Simulation summary

tungsten carbide (P-6m2), dissolved Cr, chemical potentials bounded by the elemental phases or spontaneous vacancy formation, competing compounds not considered by r²SCAN (remark: this method missed its lab check) => equilibrium E_a for W-vacancy-assisted diffusion from the ground-state site, W-rich 10.13 eV, equilibrium activation energy for diffusion by the W vacancy mechanism, relative to its most stable site (C-rich limit) 9.67 eV
WSi2 (I4/mmm), dissolved Y, rich limits set by the pure elements or spontaneous vacancies, ignoring other compounds by optB86b-vdW on r²SCAN geometries (remark: the same calculation in r2SCAN missed its lab check; may not be converged with the cell's size; this route is in doubt) => equilibrium E_a for W-vacancy-assisted diffusion from the ground-state site, W-rich 8.44 eV, equilibrium activation energy for diffusion by the W vacancy mechanism, relative to its most stable site (Si-rich limit) 7.52 eV
W2C (P-31m), dissolved Li, rich limits set by the pure elements or spontaneous vacancies, ignoring other compounds by RPBE on r²SCAN geometries (remark: the same calculation in r2SCAN missed its lab check) => equilibrium E_a for W-vacancy-assisted diffusion from the ground-state site, W-rich 4.35 eV, equilibrium activation energy for diffusion by the W vacancy mechanism, relative to its most stable site (C-rich limit) 4.30 eV